Calculated properties

DFT-r2SCAN predicts that the (110) surface of CaPt<sub>2</sub>O<sub>4</sub> (P4<sub>2</sub>/mmc) (top layer a half-occupied layer of CaO<sub>2</sub>, then Pt and 2 O) has an outer atoms move out from slab middle (O) of 0.02 Å and an outer atoms move out from slab middle (Ca) of -0.36 Å.
r2SCAN with HSE06 band edges gives N on O's site in BaMgO2 (Cmcm) (site 4c at 0 0.69 0.25) a transition level above valence band (+1/0) of 1.30 eV, a transition level below conduction band (+1/0) of 3.38 eV, a transition level above valence band (0/-1) of 2.59 eV and a transition level below conduction band (0/-1) of 2.09 eV.